Simulation summary

Calculations on In2Ta3Te6 [R32, rhombohedral] with PET-MAD-S 1.6 (machine-learned potential) yield a C44 of 11.59 GPa, a Poisson's ratio (Voigt–Reuss–Hill average) of 0.296, a vL (polycrystal) of 2.765 km s⁻¹, a shear sound speed (polycrystalline) of 1.490 km s⁻¹ and a Debye temperature (elastic) of 161.0 K.

With PET-OMat-S (machine-learned potential), we obtain for Co5Fe2Ni2Si [P4/mmm, tetragonal] a C44 of 108.2 GPa, a Poisson's ratio (Voigt–Reuss–Hill average) of 0.323, a vL (polycrystal) of 5.909 km s⁻¹, a shear sound speed (polycrystalline) of 3.021 km s⁻¹ and a Debye temperature (elastic) of 453.3 K.